First-principles data

gas-phase reaction RhF3 + H2 → RhHF2 + HF; ωB97M-V//PBE0-D3(BJ) (remark: not checked against measurements; unsure, as CCSD(T) disagrees; oxidative addition wasn't searched); enthalpy of activation at 298 K (one step, relative to separated reactants): 26.5 kJ/mol; Gibbs free energy of activation at 298 K and 1 bar (one step, relative to separated reactants): 62 kJ/mol; Gibbs free energy of activation at 500 K and 1 bar (one step, relative to separated reactants): 87 kJ/mol; Gibbs free energy of activation at 700 K and 1 bar (one step, relative to separated reactants): 112 kJ/mol